Simulation summary

| Formula | Case | Method | Remark | (0/-1) charge transition level above the VBM of amorphous GeO2 [eV] | E_CBM(a-GeO2) − ε(0/-1) [eV] |
|---|---|---|---|---|---|
| Ge dangling bond bonded to two O atoms and one Ge atom near the interface between GeO2 and Ge(001) in model 2 | 1.2 Å into the amorphous GeO2 from interface 1 | HSE06 | one site in one model; a metastable level; this method missed its lab check | 3.62 | 1.56 |